With revPBE, we obtain for ZnBi₂B₂O₇ [Pba2] (remark: of the electrons alone, at long wavelengths) a refractive index (RI) of 2.13 and a refractive index anisotropy (Δn) of 0.0867.

In experiments on LiBaF3 (Pm-3m), the refractive index is 1.544 (at 632.8 nm). Calculations on LiBaF3 [Pm-3m] with BLYP (remark: of the electrons alone, at long wavelengths) yield a refractive index (RI) of 1.58 and a refractive index anisotropy (Δn) of 0.000.

Calculations on MnBaO₃ [P6₃mc] (on the r2SCAN+U structure) with r2SCAN+U with independent particles and HSE06's gap, at long wavelengths yield a refractive index (RI) of 2.16 and a refractive index anisotropy (Δn) of 0.232.

In the lab, Li2B4O7 (I41cd) shows a refractive index of 1.5694 (single crystal, at 2325.42 nm, in the basal plane, 298 K) and a size of the birefringence of 0.055 (at 1014 nm). With r²SCAN, we obtain for Li₂B₄O₇ [I4₁cd] (on the r2SCAN+D4 structure) (remark: of the electrons alone, at long wavelengths) a refractive index (RI) of 1.59 and a refractive index anisotropy (Δn) of 0.0537.

When KN3 (I4/mcm) is measured, the size of the birefringence is 0.14 (at 589 nm, approximate value). With HSE, we obtain for tetragonal KN₃ (remark: of the electrons alone, at long wavelengths) a refractive index (RI) of 1.55 and a refractive index anisotropy (Δn) of 0.217.

As measured, Si (Fd-3m) has a refractive index of 3.48 (at 1550 nm). With GGA-PBE, we obtain for c-Si (remark: of the electrons alone, at long wavelengths) a refractive index (RI) of 3.60 and a refractive index anisotropy (Δn) of 0.000.

In the lab, CaCO3 (Pnma) shows a refractive index of 1.63 (aragonite, at 589 nm, mean of principal indices) and a size of the birefringence of 0.156 (aragonite, at 589 nm). With LDA, we obtain for aragonite CaCO₃ (remark: of the electrons alone, at long wavelengths) a refractive index (RI) of 1.74 and a refractive index anisotropy (Δn) of 0.179.

With GGA-PBE, we obtain for mullite-type Mn₂BiO₅ (remark: of the electrons alone, at long wavelengths) a refractive index (RI) of 3.13 and a refractive index anisotropy (Δn) of 0.171.

Calculations on BiCu₃O₈Se₂Cl francisite with GGA-PBE (remark: of the electrons alone, at long wavelengths) yield a refractive index (RI) of 2.56 and a refractive index anisotropy (Δn) of 0.560.

Calculations on BaHo2CuO5 [Pnma] with revPBE+D3 (remark: of the electrons alone, at long wavelengths) yield a refractive index (RI) of 2.53 and a refractive index anisotropy (Δn) of 0.500.

As measured, Li2GeO3 (Cmc21) has a refractive index of 1.7 (at 589 nm). Calculations on Li₂GeO₃ [Cmc2₁] (on the r2SCAN structure) with r2SCAN with independent particles and r2SCAN's gap, at long wavelengths yield a refractive index (RI) of 1.73 and a refractive index anisotropy (Δn) of 0.0309.

When PbSe (Fm-3m) is measured, the refractive index is 4.7 (at 10600 nm, 298 K). With HSE06+D3, we obtain for rock-salt PbSe (remark: of the electrons alone, at long wavelengths) a refractive index (RI) of 4.22 and a refractive index anisotropy (Δn) of 0.000.